Computed values

Fe<sub>5</sub>Al<sub>4</sub> (space group No. 139) by r²SCAN + SOC => spin magnetisation 1.24 T
Ca<sub>3</sub>Ir(CN)<sub>3</sub> (space group No. 176) by HSE => calculated least direct gap 1.78 eV, calculated band gap with spin-orbit coupling 1.44 eV, calculated least direct gap with spin-orbit coupling 1.79 eV